At the HSE06 on r2SCAN geometries level, a Ga atom (bonded to 4 O at 1.76 to 2.08 Å) in a-InGaZnO₄ (low density, 5.24 g/cc) (defect-free, quenched sample 3) (remark: such values missed their lab check; a learned potential made the glass) shows a ⁷¹Ga quadrupolar coupling constant C_Q of 38.5 MHz.

According to ωB97M-V//r2SCAN+rVV10, the reaction In-O-H* + Hf(NMe2)4 → In-O-Hf(NMe2)3* + HNMe2 (next cycle's ligand exchange; following O-H* + InMe3 → O-InMe2* + CH4 and then O-InMe2* + H2O → O-InMe(OH)* + CH4 and then O-InMe(OH)* + H2O → O-In(OH)2* + CH4; the grafted In is bonded to one O and one OH of the surface) on α-cristobalite SiO2(101) with 4.9 single silanols per nm² (1.63 nm² cell) (remark: r2SCAN+rVV10 missed its lab check on barriers; a barrierless path may exist; a lower path may exist) has a barrier height referenced to the adsorbed state of 0.62 eV, a TS energy vs. separated reactants of -1.75 eV, a reverse activation energy from the adsorbed products of 1.15 eV and an Ea,overall incl. desorption (largest energy increase from any state to a later one) of 1.50 eV.

At the r2SCAN with semicore states level, an O atom (bonded to 4 In at 2.18 to 2.32 Å) in amorphous 3:1:2 indium-gallium-zinc oxide (defect-free, quenched sample 2) (remark: such values missed their lab check; a learned potential made the glass) shows a ¹⁷O NMR quadrupolar coupling parameter C_Q of -2.33 MHz.

According to r2SCAN+rVV10, the band of the skeletal bend at W bonded to five F and two O (mixed with the Hf-F stretch of F bonded to Hf and W; skeletal bend at Hf bonded to F and six O; the 2nd highest in wavenumber of 3 such; 3 modes per cell) at the reacting site after the step O-H* + WF6 → O-WF5* + HF on hydroxyl-terminated monoclinic HfO₂(1̄11) with 2.3 terminal and 2.3 bridged OH per nm² (1.3 nm² cell) (remark: the product may have lower forms; less sure, as it couples to atoms that were held) has a weight of the assigned motion in the band of 35 %.

According to scalar-relativistic CCSD(T), an isolated pair of neutral Tl and Pb atoms (lowest electronic state found, relative to the separate atoms) (remark: not checked against measurements) has an interaction energy at a separation of 0.9 Å of 681.8 eV, an interaction energy at a separation of 1 Å of 433.0 eV and an interaction energy at a separation of 1.1 Å of 278.5 eV.

At the r2SCAN+SOC level, ε-Cu₃Sn (Pmmn, orthorhombic) (r2SCAN structure, axes a < c < b) shows a ballistic conductance per unit area across the (001) plane of 0.728 ×10¹⁵ S/m², a ballistic conductance per unit area across the (100) plane of 0.741 ×10¹⁵ S/m², a ballistic conductance per unit area across the (010) plane of 0.789 ×10¹⁵ S/m², a ballistic conductance per unit area across the (110) plane of 0.790 ×10¹⁵ S/m², a ballistic conductance per unit area across the (101) plane of 0.778 ×10¹⁵ S/m² and a ballistic conductance per unit area across the (011) plane of 0.750 ×10¹⁵ S/m².

According to r2SCAN+rVV10//rev-vdW-DF2, adsorbed BHOH on Ru(0001) (remark: the same calculation in rev-vdW-DF2 missed its lab check; a bond is so stretched that an adsorbate may be little more than its pieces) has an E_form (ref. BH₃(g), H₂O(g), H₂(g)) of -3.38 eV.

At the r2SCAN with HSE06 band edges level, a selenium dopant on an oxygen site in zirconia (P4₂/nmc, tetragonal) (remark: the host's gap may be too narrow; the carriers probably lie mostly on the host's atoms) shows a (2+/0) level relative to the valence band maximum of 2.70 eV and a (2+/0) level's depth below the conduction band minimum of 3.01 eV.

At the transition-state theory on ωB97M-V//r2SCAN+rVV10 with a CCSD(T) cluster correction level, the etch step (*Si)2(*SiH)Si(OH) + HF(g) → (*Si)(*SiH)SiF(OH) + *SiH (HF breaking the Si-Si back bond) on one-OH-one-H-per-dimer Si(100)-(2×1) with all OH on the same side of the row (1.18 nm² cell) (remark: r2SCAN+rVV10 missed its lab check on barriers) shows a log10 of the reaction rate per free site (s⁻¹) from the gas at 1 Torr and 25 °C of -19.5, a log10 of the reaction rate per free site (s⁻¹) from the gas at 1 Torr and 250 °C of -9.8, a log10 of the reaction rate per free site (s⁻¹) from the gas at 1 Torr and 600 °C of -4.6, a log10 k (k in s⁻¹) at 25 °C, starting from the adsorbed state of -19.3, a log10 k (k in s⁻¹) at 250 °C, starting from the adsorbed state of -5.3 and a log10 k (k in s⁻¹) at 600 °C, starting from the adsorbed state of 2.1.

At the RPBE level, the bcc Mo(110) / 6 atomic planes of O-terminated monoclinic MoO2(010) / bcc Mo(110) junction (listed from the bottom up, matched at 12:3:12 surface cells, strained by up to 2.8%, each crystal's close-packed rows turned from the last one's by 12° then 12°) (remark: the same calculation in r2SCAN missed its lab check; an idealized interface; a layer is distorted or partly rebuilt; a lower structure may exist) shows a work of adhesion between the MoO₂ and the upper Mo of 2.12 J/m^2.

At the HSE06 at r2SCAN's lattice level, N on O's site next to interstitial Ga in β-Ga2O3 (C2/m) (charge +2, at a 3-fold site of O and a 4-fold site of Ga, C1 but nearly Cs symmetry, local vibrational mode: the only one, mainly a stretch of Ga-N) (remark: its lab check passed, but had no case like this) shows a harmonic frequency ω of 852 cm^-1.

According to transition-state theory on rev-vdW-DF2//r2SCAN+rVV10, the reaction Hf(NMe2)4 → C8H23HfN4* + H* (by C-H scission; Hf(NMe2)4 = tetrakis(dimethylamido)hafnium) at a full inhibitor layer of p-toluidine (bound by toluidine → C7H8N* + ½ H2; 2.0 per nm²) on bare W(110) (1.48 nm² cell, gas at 10 Pa) (remark: not checked against measurements; an unconfirmed saddle; assumes that the H is carried off; the inhibitors move aside, over an unknown barrier; with estimated vibrations) has a log10 of the net rate per site in s⁻¹ at 150 °C, for this reaction in the absence of competing ones of -16.7, a log10 of the net rate per site in s⁻¹ at 250 °C, for this reaction in the absence of competing ones of -14.8 and a log10 of the net rate per site in s⁻¹ at 350 °C, for this reaction in the absence of competing ones of -13.5.

According to rev-vdW-DF2, SiCl₃* → SiCl₂* + Cl* on Mo(110) (remark: the saddle is mainly another motion than the bond's breaking) has a Cl–Si distance in the transition state, breaking bond of 2.28 Å, a modulus of the imaginary harmonic frequency of the transition structure on a rigid slab of 21 cm^-1, a net charge on the adsorbate at the saddle point (Bader partitioning) of -0.67 e and a change in forward activation energy on including zero-point energy of -0.01 eV.

According to CCSD(T)//ωB97X-D3(BJ), the gas-phase dissociation S(OH)(OiPr) → S(OH) + OiPr (remark: not checked against measurements) has a D_0 of 2.86 eV.

According to ωB97M-V//ωB97X-D3(BJ), the gas-phase dissociative electron attachment e⁻ + ClO → O + Cl⁻ (remark: not checked against measurements) has a reaction threshold energy from thermochemistry at 0 K of -0.80 eV.

According to r2SCAN+rVV10, barium-doped tetragonal ZrO₂ (space group P42/nmc) with Ba on 3.12% of its cation sites and compensating vacancies on 1.56% of its O sites (clamped to the polar phase's (111) plane at -1% biaxial strain, in its own lowest orientation, one quasi-random Zr31BaO63 cell) has a volume per cation of 33.93 Å^3 and a mean in-plane stress (tensile positive) of -0.8 GPa.

At the ωB97M-V/SMD//B3LYP-D4 level, the aqueous oxidation of the Si-H bond of Si-H on the dimer of a nine-atom cage cut from Si(100) and capped with H (a cluster model of silicon) by peracetic acid (3 further explicit waters, etchant at 1 mol/L, one-step oxidation) (remark: this method missed its lab check) shows a Gibbs free energy of the reactant complex relative to the separated reactants at 25 °C of 22.9 kJ mol⁻¹ and a product-complex free energy at 25 °C, referenced to the free reactants of -389.2 kJ mol⁻¹.

According to r2SCAN+rVV10, H₂O₂(ads) on a-Al₂O₃, OH site density 7.2 /nm² (coverage 0.90 per nm², intact) (remark: not checked against measurements; one small patch, and a learned potential made the glass; the surface is metastable, as it has a lower form) has an adsorption energy, defined as E(adsorbate/surface) − E(surface) − E(free adsorbate) of -1.35 eV.

According to r2SCAN+rVV10, Sc-doped wurtzite GaN with Sc on 25% of cation sites ((0001) film at +1% biaxial strain, one quasi-random Ga36Sc12N48 cell) has a mean BEC of Ga perpendicular to c of 2.70 e, an average Born effective charge of Ga along the c axis of 2.80 e, a mean BEC of Sc perpendicular to c of 3.00 e, an average Born effective charge of Sc along the c axis of 3.35 e, a mean BEC of N perpendicular to c of -2.78 e and an average Born effective charge of N along the c axis of -2.93 e.

At the transition-state theory on HSE06-D3(BJ)//r2SCAN+rVV10 level, Hf(NO3)4 adsorbed on a-TiO₂ (4.1 OH/nm²) (1.46 nm² cell) (remark: not checked against measurements; one patch of a glass that a learned potential made) shows an Arrhenius activation energy of molecular desorption at 250 °C of 1.60 eV, a log10 k_des (k_des in s⁻¹) for desorption of the intact molecule at 150 °C of 1.0, a log10 k_des (k_des in s⁻¹) for desorption of the intact molecule at 250 °C of 4.6, a log10 k_des (k_des in s⁻¹) for desorption of the intact molecule at 350 °C of 7.1 and a log10 k_des (k_des in s⁻¹) for desorption of the intact molecule at 450 °C of 8.8.

According to HSE06, tetragonal P42/nmc ZrO₂ co-doped with Al on 6.25% of cation sites and F on 3.12% of anion sites (stress-free, one quasi-random Zr30Al2O62F2 cell) (remark: the same calculation in r2SCAN+rVV10 missed its lab check) has a mean static dielectric constant at fixed strain of 40.4, a minimum principal value of the static relative permittivity tensor at fixed strain of 19.2, a second-largest principal static permittivity at constant strain of 49.2 and a maximum principal value of the clamped static dielectric tensor (constant strain) of 52.9.

According to HISS, O vacancy in the vicinity of the a-In₃GaZn₂O₈/a-HfO₂ interface (6.4 Å into the amorphous In3GaZn2O8 from interface 1, total charge +2, reaction: H in the O vacancy + H on a nearby anion → the vacancy + H2) (remark: one path at one site in one model; not checked against measurements) has a reverse activation energy of 0.90 eV.

According to rev-vdW-DF2, atomic Si adsorbed on Mo/Si-terminated tetragonal MoSi2(110) (remark: this method missed its lab check) has a formation energy relative to SiH₄(g) and H₂(g) of -0.54 eV.

At the r²SCAN level, migration of the aluminum interstitial in bixbyite indium oxide (path: the lowest for long-range travel, charge +3) (remark: not checked against measurements) shows a migration energy Em at ΔV/V0 = -1.5% (hydrostatic) of 1.563 eV, a migration energy Em at ΔV/V0 = +1.5% (hydrostatic) of 1.672 eV, a minimum hopping barrier among orientations at ε_biaxial = -2% in the (001) plane of 1.515 eV, a minimum hopping barrier among orientations at ε_biaxial = +2% in the (001) plane of 1.581 eV, a minimum hopping barrier among orientations at ε = -1% under uniaxial stress σ ∥ [110] of 1.555 eV and a minimum hopping barrier among orientations at ε = +1% under uniaxial stress σ ∥ [110] of 1.608 eV.

At the r²SCAN level, an O atom (bonded to 2 In and 1 Ga; 3.89 Å from the defect) at an O vacancy holding two H (charge +2; as one H on metal and a hydroxyl; the missing O was bonded to 2 In and 2 Ga; nearest metals Ga at 2.0 Å, In at 2.2 Å, Ga at 2.2 Å, In at 2.7 Å and Ga at 3.4 Å) in a-InGaO (In:Ga = 3:1) (remark: such values missed their lab check; a learned potential made the glass) shows a ¹⁷O NMR quadrupolar coupling parameter C_Q of 4.70 MHz and an electric field gradient asymmetry parameter of 0.67.

According to r²SCAN, a molybdenum dopant on a tungsten site in tungsten mononitride (Pm3̄m, cubic) (remark: not checked against measurements) has a defect formation energy of dissolved Mo, chemical potentials fixed by bulk Mo and bulk W of 0.00 eV.

At the r2SCAN+rVV10//rev-vdW-DF2 level, CHCHCHC(ads) → CCHCHC(ads) + H(ads) on Al-terminated θ-phase CuAl₂(001) (remark: not checked against measurements) shows a ΔrE for separately adsorbed species of 0.81 eV.

At the HSE06 level, free-standing 1T-PtSe₂ monolayer with Cu at the Pt site (remark: a hybrid suits the metal reservoir poorly; not checked against measurements) shows a formation energy when neutral (from fcc Cu and fcc Pt) of 2.51 eV.

At the harmonic transition-state theory on optB88-vdW//rev-vdW-DF2 level, the reaction Mo(OH)* + H* → Mo* + H2O* on Si-terminated Mo3Si(110) (remark: the same calculation in rev-vdW-DF2 missed its lab check on barriers; the saddle is only one stage's, and another may be higher; DFT didn't follow the whole path) shows a log₁₀(k1/s⁻¹), forward step, per site with θ = 1 for each adsorbed reactant, T = 200 °C of -5.3, a log₁₀(k1/s⁻¹), forward step, per site with θ = 1 for each adsorbed reactant, T = 300 °C of -2.2, a log₁₀(k1/s⁻¹), forward step, per site with θ = 1 for each adsorbed reactant, T = 400 °C of 0.0 and a log10 kb (s⁻¹ per site, unit coverages) at 300 °C of 6.3.

According to r2SCAN+rVV10, AlN(0001) after 8.0 HF per nm² adsorb on a surface having three Al–NH₂ and one Al–NH₃ per four top-layer Al atoms (1.00 nm² cell) (remark: the polar slab has an unscreened field) has a q_F from Bader charge analysis, averaged over added F with 1 Al in the first coordination shell of -0.89 e and an average F–Al bond length of added F bonded to 1 Al of 1.690 Å.

According to r2SCAN-D4//ωB97X-D3(BJ), the BiCl⁻ + O dissociation channel of electron attachment to an isolated BiOCl molecule (remark: not checked against measurements) has a reaction threshold energy from thermochemistry at 0 K of 1.90 eV.

According to r2SCAN on r2SCAN+rVV10 geometries, an F atom (bonded to C; one of 6 alike) of intact adsorbed hexafluoroacetylacetone (enol) on bare NiAl(110) (coverage 1.08 per nm²) has a ground-state q_Bader(F) of -0.68 e, a Bader charge on F in the core-hole state, including the charge of the hole of 0.04 e, an adsorbate Bader electron gain in the core-hole state (overstates charge transfer) of 0.47 and a spread of the F 1s initial-state shifts across like atoms (highest minus lowest) of 0.47 eV.